First-principles data

ordered Cd₀.₈Zn₀.₂Se₀.₈Te₀.₂ (space group R3m) (ε_[0001] = -2%, uniaxial) was studied in DFT (PBE), where its strain energy E_s equals 2.384 meV/atom and its uniaxial stress (+ tensile, − compressive) equals -1.178 GPa.